Simulation summary

With MACE-MPA-0 (machine-learned potential), we obtain for a sheet of Fe2STe (+2.4% uniaxial strain in its plane, at right angles to a shortest lattice vector) an energy relative to the unstrained cell of 2.173 meV/atom and a uniaxial stress, positive in tension of 0.846 N/m.